Calculated properties

Q: What does rev-vdW-DF2 give for the band of the bend of CH bonded to two C and Ir (mixed with the rock of CH2 bonded to two C; the 7th highest in wavenumber of 8 such; one mode per cell) at the reacting site after the step O-H* + Ir(EtCp)(cod) → O-Ir(cod)* + EtCpH (cod = 1,5-cyclooctadiene) on (101) surface of α-cristobalite SiO$_{2}$ with 4.9 Q³ silanols/nm² (slab model with a cell area of 1.6 nm²) (remark: not checked against measurements; the product may have lower forms)?
A: The IR band intensity per simulation cell (electric field along the surface normal) is 2.2 km/mol.

Q: What does transition-state theory with Eckart tunneling on ωB97M-V//ωB97X-D3(BJ) give for the gas-phase protolysis Nb(CH3)3Cl2 + CH3OH → Nb(CH3O)(CH3)3Cl + HCl (remark: this method missed its lab check on rates)?
A: The log10 of the high-pressure-limit rate constant (cm³ molecule⁻¹ s⁻¹) at 100 °C is -17.3, the log10 of the high-pressure-limit rate constant (cm³ molecule⁻¹ s⁻¹) at 200 °C is -16.7, the log10 of the high-pressure-limit rate constant (cm³ molecule⁻¹ s⁻¹) at 300 °C is -16.2 and the log10 of the high-pressure-limit rate constant (cm³ molecule⁻¹ s⁻¹) at 400 °C is -15.8.

Task: estimate the r2SCAN meta-GGA result for In$_{2}$O$_{3}$ (space group Ia-3) with 6.25% of the In atoms replaced by Bi (1.9×10²¹ cm⁻³) (periodic supercell, dopant charge state q = 0, site next to 6 O, undoped r2SCAN cell parameters, site point group -3, SOC not included) (remark: not checked against measurements; another form is close in energy, and other methods may prefer it; the conduction band edge is ill-defined).
Answer: energy shift on doping of the lowest component of the split conduction band minimum -1.195 eV, unfolded spectral weight of the lowest component of the split conduction band minimum 49 %, change in energy on doping of the second-lowest level arising from the conduction band edge splitting 0.840 eV and spectral weight of the second-lowest level of the split conduction band edge 48 %

Task: estimate the harmonic transition-state theory on optB88-vdW//rev-vdW-DF2 result for the reaction Ti(CH3)2Cp2* → Ti(CH3)2(Cp)* + (Cp)* on Si-terminated C54-TiSi2(111) precovered with 2.8 (Cp) per nm² (1.82 nm² cell) (remark: the same calculation in rev-vdW-DF2 missed its lab check on clean surfaces' barriers; may be too fast, as any rise to the separated fragments isn't counted).
Answer: decadic logarithm of the forward rate coefficient in s⁻¹ at 200 °C -10.3, decadic logarithm of the forward rate coefficient in s⁻¹ at 300 °C -6.3, decadic logarithm of the forward rate coefficient in s⁻¹ at 400 °C -3.5 and log10 of the reactive uptake coefficient at 300 °C, excluding site blocking by the layer -15.6

Task: estimate the HSE06 hybrid DFT result for Ti in an interstitial position ($\mathrm{Ti_{i}}$) in rutile GeO$_{2}$ (remark: a lower state may be missing; less sure for a partly filled d or f shell; the host's gap may be too narrow; this method missed its lab check).
Answer: ε(4+/2+) − E$_{v}$ 2.34 eV and E$_{c}$ − ε(4+/2+) 1.43 eV

Task: estimate the ωB97X-D3(BJ) result for gaseous Ru(cyclo[CH2CH2CHCHCH2CHCHCH])(CO)3.
Answer: permanent dipole moment 2.58 D

Task: estimate the DD-PBE0 on HSE06 geometries result for an Ag dopant on a Ga site ($\mathrm{Ag_{Ga}}$) in GaN (charge +1, spin 3/2, about C3v symmetry, nucleus: Ga with 4 N at 1.94 to 1.95 Å, 6.1 Å from the atom with the most spin, mean of 6 alike).
Answer: ⁶⁹Ga nuclear quadrupole coupling eQV_zz/h 1.42 MHz and site spin magnetisation (Voronoi-cell integration) 0.001 electrons

Task: estimate the rev-vdW-DF2 result for the reaction CHCCCH* → 2 CHC* on Rh(100) (remark: this method missed its lab check).
Answer: reaction barrier measured from the adsorbed reactant 1.25 eV and E$_{a}$,app (from the gas-phase reactant) -3.78 eV

Q: What does all-electron r²SCAN ΔSCF on r²SCAN+rVV10 geometries give for a C atom (bonded to 3 H and C; one of 2 alike) of gaseous isopropanol (iPrOH) (free molecule)?
A: The C 1s core-level shift with respect to C bound to 4 H atoms in gaseous CH$_{4}$ is -0.29 eV.

Task: estimate the optB88-vdW//rev-vdW-DF2 result for Ni(acac)2 adsorbed on Al/Ni-terminated NiAl(110) precovered with 7.3 CH3 per nm² (1.64 nm² cell, acac: acetylacetonate) (remark: a rough estimate, and no saddle).
Answer: E$_{barrier}$ for adlayer penetration, from the gas phase -0.08 eV

Q: What does rev-vdW-DF2 give for an adlayer of Cp on Al/Cu-terminated θ-CuAl2(101) (periodic surface cell of 1.88 square nanometres) (remark: not checked against measurements)?
A: The E$_{form}$ per adsorbate (mean, 0.5 nm⁻², reference states CH$_{4}$(g), H$_{2}$(g)) is 5.18 eV, the E$_{form}$ per adsorbate (mean, 1.1 nm⁻², reference states CH$_{4}$(g), H$_{2}$(g)) is 5.21 eV, the E$_{form}$ per adsorbate (mean, 1.6 nm⁻², reference states CH$_{4}$(g), H$_{2}$(g)) is 5.22 eV, the E$_{form}$ per adsorbate (mean, 2.1 nm⁻², reference states CH$_{4}$(g), H$_{2}$(g)) is 5.24 eV, the E$_{form}$ per adsorbate (mean, 3.2 nm⁻², reference states CH$_{4}$(g), H$_{2}$(g)) is 5.43 eV and the E$_{form}$ per adsorbate (mean, 4.3 nm⁻², reference states CH$_{4}$(g), H$_{2}$(g)) is 5.58 eV.

Task: estimate the r2SCAN meta-GGA result for an O atom (bonded to 1 In and 2 Ga; 3.74 Å from the defect) at an O vacancy holding one H (charge -1; as H on metal; the missing O was bonded to 1 In and 2 Ga; nearest metals In at 1.8 Å, Ga at 1.8 Å, Ga at 2.4 Å, Ga at 3.2 Å and Ga at 3.3 Å) in amorphous In-Ga-Zn oxide (In:Ga:Zn = 1:4:1) (remark: not checked against measurements; a learned potential made the glass; metals trap two of the electrons, and in HSE06 such forms are almost never as stable as charge +1; without the cell's charged background, about 0.2 eV higher per unit of positive charge; with the core hole its sign may differ).
Answer: initial-state O 1s core-level binding energy shift relative to the O average in the defect-free film 0.19 eV and initial-state O 1s core-level shift (CLS) from the same atom's binding energy in the pristine structure 0.06 eV

Task: estimate the PBEsol on HSE06 geometries result for a Be dopant on a Si site ($\mathrm{Be_{Si}}$) in zinc blende SiC (3C polytype, charge 0, spin 1, about C2v symmetry, nucleus: Si with 4 C at 1.87 to 1.90 Å, 1.87 Å from the atom with the most spin, mean of 2 alike) (remark: the isotropic part lacks core polarization).
Answer: isotropic hyperfine constant a(²⁹Si) 6.33 MHz and axial spin-dipolar term b of the ²⁹Si A-tensor (A∥ = a$_{iso}$ + 2b) -0.79 MHz

Task: estimate the r2SCAN meta-GGA result for cleavage through a sheet of Pb on Mo sites in the (100) plane of Mo in Im-3m (2.52 Pb per nm² or 1 per 4 primitive cells of the plane, neutral cell, cut between atomic planes 1.58 Å apart, with Pb on the relaxed surface after cleaving) (remark: r2SCAN probably overstates the clean faces' magnetism).
Answer: WF (of the face with Pb) 3.68 eV

Task: estimate the HSE06 ΔSCF result for a Zn atom (bonded to 1 H at 1.79 Å and 3 O at 1.90 to 2.04 Å; bonded to the added H; 1.7 Å into the amorphous InGaZnO4 from the interface) at an O vacancy with added 2 H (charge +2; 1.7 Å into the amorphous InGaZnO4 from the interface) in a stack of a-Al$_{2}$O$_{3}$-coated a-InGaZnO$_{4}$ (remark: atoms' shifts narrowly missed their lab check; one small model of the interface).
Answer: E$_{B}$ − ⟨E$_{B}$⟩ for Zn 2p (average taken inside the amorphous InGaZnO$_{4}$ without the defect) 1.20 eV

Task: estimate the r2SCAN meta-GGA result for the complex formed by C in an interstitial position and an Al vacancy ($\mathrm{C_{i}}$–$\mathrm{V_{Al}}$) in Al$_{8}$Mo$_{3}$ in C2/m (V_Al on Wyckoff 4i with nearest neighbor Al at 2.68 Å, β = 101°) (remark: not checked against measurements).
Answer: relative formation energy of C (most stable site = 0) under extreme Al-rich conditions, at which a native defect forms at no energy cost 2.48 eV, relative formation energy of C (most stable site = 0) under extreme Mo-rich conditions, at which a native defect forms at no energy cost 1.44 eV and formation energy relative to the most stable C site, at the midpoint of the chemical potential range 1.96 eV

Q: What does RPBE give for Al segregated at the Σ9 (114)[1$\bar{1}$0] symmetric tilt grain boundary in bcc W (area per solute atom of 0.85 nm²) (remark: only its sign in r2SCAN was checked against measurements)?
A: The solute-induced change in the work of separation per solute atom in the Rice-Wang model, solute staying where cleavage leaves it (negative = embrittling) is -1.09 eV.

Q: What does HSE06 hybrid DFT give for the complex formed by an O dopant on an As site and a Si dopant on a Ga site ($\mathrm{O_{As}}$–$\mathrm{Si_{Ga}}$) in GaAs (charge +1, spin 1/2, about C1 symmetry, nucleus: Ga with 4 As at 2.45 to 2.47 Å, 4.09 Å from the atom with the most spin) (remark: this charge is never the stable one)?
A: The site spin magnetisation (Voronoi-cell integration) is 0.021 electrons, the PAW-sphere s spin population of the atom is 0.007 electrons, the integrated p spin density inside the atomic PAW sphere is 0.009 electrons and the atomic d spin population ρ$_{d}$ (PAW sphere) is 0.002 electrons.

Task: estimate the PBEsol on HSE06 geometries result for an Ag dopant on a Mg site ($\mathrm{Ag_{Mg}}$) in MgO (charge 0, spin 1/2, about D4h symmetry, nucleus: O with 5 Mg at 1.99 to 2.12 Å and 1 Ag at 2.26 Å, 2.26 Å from the atom with the most spin, mean of 4 alike).
Answer: Fermi contact hyperfine coupling a$_{iso}$ of ¹⁷O -10.2 MHz, ¹⁷O dipolar hyperfine coupling T (A∥ = a$_{iso}$ + 2T) -8.14 MHz, ¹⁷O NQCC -1.15 MHz and site spin magnetisation (Voronoi-cell integration) 0.047 electrons

Q: What does HSE06 hybrid DFT give for Zn_Hf near the a-HfO$_{2}$/a-InGa$_{3}$Zn$_{2}$O$_{8}$ interface (a-HfO$_{2}$ side, 1.7 Å from interface 1, site with 6 O nearest neighbors) (remark: one site in one model)?
A: The net spin moment of the cell at charge 0 is 0.00 Bohr magnetons, the shortest bond distance from the Zn atom, to a neighbouring O, charge state 0 is 1.977 angstrom and the IAO charge of the Zn atom, charge state 0 is 1.51 e.

Task: estimate the HSE06 hybrid DFT result for an Os dopant on a Ti site ($\mathrm{Os_{Ti}}$) in rutile (TiO$_{2}$) (charge +2, spin 1, about C2h symmetry, nucleus: Ti with 6 O at 1.92 to 2.01 Å, 3.6 Å from the atom with the most spin, mean of 2 alike) (remark: hardly checked against measurements for such a metal).
Answer: isotropic HFCC of titanium-47 -1.10 MHz and ⁴⁷Ti anisotropic hyperfine coupling b (A∥ = a + 2b) -0.21 MHz

Task: estimate the PBEsol on rescaled r²SCAN geometries result for one nitrogen atom captured by a single vacancy in Au in Fm$\bar{3}$m (equilibrium vacancies, 1 bar N$_{2}$, compound formation excluded) (remark: not checked against measurements).
Answer: log₁₀ solubility of N (N/host atomic ratio) at 100 °C -57.4, log₁₀ solubility of N (N/host atomic ratio) at 400 °C -33.2 and log₁₀ solubility of N (N/host atomic ratio) at 800 °C -22.0

Task: estimate the r2SCAN meta-GGA result for an As vacancy near the interface of In$_{0.5}$Ga$_{0.5}$P strained in-plane to the GaAs(001) lattice (7.7-Å depth into GaAs relative to interface 1, bonded to 4 Ga atoms) (remark: one site in one model; one charge is only metastable; the same calculation in HSE06 missed its lab check).
Answer: Fermi level position above the GaAs VBM where the stable charge state changes between +3 and +2 -0.16 eV, Fermi level position above the GaAs VBM where the stable charge state changes between +3 and +1 -0.29 eV and Fermi level position above the GaAs VBM where the stable charge state changes between +2 and +1 -0.41 eV

Q: What does PBEsol ΔSCF on r²SCAN+rVV10 geometries give for a Zr atom (bonded to 4 Cl, and to N of the surface) of intact adsorbed ZrCl4 on a-Si$_{3}$N$_{4}$ terminated by F (4.3 nm⁻²) and NH (4.3 nm⁻²) (0.86 nm⁻² coverage) (remark: its lab check passed, but had no case like this; one small patch, and a learned potential made the glass; the surface is metastable, as it has a lower form; its calibration, in a metal, may not carry over; less sure for a transition metal in a compound)?
A: The Zr 3d5/2 core ionization energy (relative to the vacuum level of the surface with no adsorbate, calibrated using one experimental peak) is 187.01 eV.

Task: estimate the harmonic transition-state theory on RPBE//rev-vdW-DF2 result for CH$_{3}$CH(CH$_{3}$)OH(ads) → CH$_{3}$CH(CH$_{2}$)OH(ads) + H(ads) on Ru(0001) at a CH$_{2}$CHCH$_{2}$ precoverage of 2.9 nm⁻² (periodic surface cell of 1.02 square nanometres) (remark: may be too fast, as any rise to the separated fragments isn't counted; the reactant is unbound in this method, so this means little).
Answer: decadic logarithm of the forward rate coefficient in s⁻¹ at 200 °C 0.3, decadic logarithm of the forward rate coefficient in s⁻¹ at 300 °C 2.4 and decadic logarithm of the forward rate coefficient in s⁻¹ at 400 °C 3.8

Task: estimate the r2SCAN meta-GGA result for an O vacancy ($\mathrm{V_{O}}$) in rutile SnO$_{2}$ (overall spin moment 0 μB when the defect charge is +2, 1 μB when it is +1).
Answer: ΔQ in the one-dimensional configuration coordinate diagram (+2/+1) 2.99 amu^½ Å and maximum atomic displacement between charge states +2 and +1 0.14 angstrom

Q: What does r2SCAN meta-GGA give for P at the coincidence interface of Cu(111) with Ta-terminated rock-salt TaN(111) (substituting on the most open Cu site, one solute atom per 0.72 nm², matched at 13:9 surface cells, rotated by 13.9°, TaN strained by -2.3% and -2.3%) (remark: not checked against measurements; an idealized interface, with no sites tried inside the TaN; the partner has distorted)?
A: The dopant or impurity segregation energy, bulk Cu substitutional site as zero (negative if trapped) is -0.52 eV.

Q: What does a mean-field microkinetic model on optB88-vdW//rev-vdW-DF2 (worse than guessing on published processes) give for thermal ALD of MoSi2 on Mo/Si-terminated tetragonal MoSi2(110) from MoH2Cp2, then Si3H8 (doses: 10 Pa for 2 s then 100 Pa for 10 s, with 5 s purges) (remark: this model missed its lab check; the precursor already loosens a ligand as it lands; the model has no sink for the precursor's carbon, so any that stays limits growth; no growth of MoSi2, with solid SiC favoured; that may be false, as this functional puts deposition too far uphill)?
A: The net Mo gain per ALD cycle at a substrate temperature of 100 °C is 0.00 atoms/nm² and the net Si gain per ALD cycle at a substrate temperature of 100 °C is 0.00 atoms/nm².

Task: estimate the DD-PBE0 on HSE06 geometries result for the complex formed by a Mg dopant on a Hf site and Cu in an interstitial position ($\mathrm{Mg_{Hf}}$–$\mathrm{Cu_{i}}$) in monoclinic HfO$_{2}$ (charge 0, spin 1/2, about C1 symmetry, nucleus: Hf with 7 O at 2.07 to 2.22 Å and 1 Cu at 2.65 Å, 2.65 Å from the atom with the most spin) (remark: hardly checked against measurements for such a metal; the isotropic part lacks core polarization).
Answer: ¹⁷⁷Hf Fermi contact hyperfine interaction -4.40 MHz and axial part (A∥ − A$_{iso}$)/2 of the ¹⁷⁷Hf hyperfine tensor -0.23 MHz

Q: What does r²SCAN+rVV10 give for an unsupported (111) nanosheet comprising 5 cationic layers of orthorhombic Pca21-Hf$_{0.5}$Zr$_{0.5}$O$_{2}$ (c as the polar axis, Hf and Zr alternating plane by plane, each face of the 45 Å² slab cell carrying 4 × (NH instead of O)) (remark: not checked against measurements; includes the effect of the field from its faces' net charge)?
A: The surface excess stress per side of the slab, parallel to the 7.14 Å cell axis (negative if compressive) is 0.84 N/m, the excess stress per surface transverse to the 7.14 Å cell edge (positive values tensile) is 1.98 N/m and the excess shear stress per face along the 7.14 Å cell edge (absolute value) is 0.06 N/m.

Q: What does RPBE//r²SCAN+rVV10 give for the reaction O-H* + ZnEt2 → O-ZnEt* + C2H6 (first ligand exchange) on amorphous Al2O3 with 7.2 OH per nm² (1.11 nm² cell) (remark: not checked against measurements; one patch of a glass that a learned potential made)?
A: The adsorption energy of the reactant before it reacts (negative values mean binding) is 0.46 eV, the energy of the separated products relative to the separated reactants is -1.34 eV, the reaction energy at the most stable site found, from separated reactants to separated products is -1.39 eV, the product-complex energy relative to the separated reactants (products adsorbed, not yet desorbed) is -0.94 eV and the desorption energy of the gaseous product is -0.40 eV.

Q: What does HSE06 on r²SCAN geometries give for an O atom (bonded to 2 In and 2 Ga; to 2 In and 1 Ga without the defect; 3.12 Å from the defect) at interstitial H (charge -1; as a hydroxyl; nearest metals Ga at 2.3 Å, Ga at 2.6 Å, In at 2.7 Å, Ga at 2.8 Å and Ga at 3.1 Å) in amorphous In-Ga-O with In:Ga = 1:5 (remark: such values missed their lab check; a learned potential made the glass; metals trap two of the electrons, and in HSE06 such forms are almost never as stable as charge +1; the sign means little, as η is near 1)?
A: The oxygen-17 quadrupolar coupling C_Q is 1.92 MHz.